DFT results

An O atom (in a molecule with no bond to the surface; bonded to C; accepting an H bond from N) of intact adsorbed HCOOH on NH2/NH-terminated a-Si3N4 (4.3 NH2 nm⁻², 4.3 NH nm⁻²) (surface coverage 0.86 nm⁻²) was studied in PBEsol ΔSCF on r2SCAN+rVV10 geometries (remark: not checked against measurements; one small patch, and a learned potential made the glass; the surface is metastable, as it has a lower form; less sure, as electrons probably drifted into a level that the hole pulls down), where its O 1s core-level shift with respect to C-bound O in gaseous HCOOH equals -2.77 eV.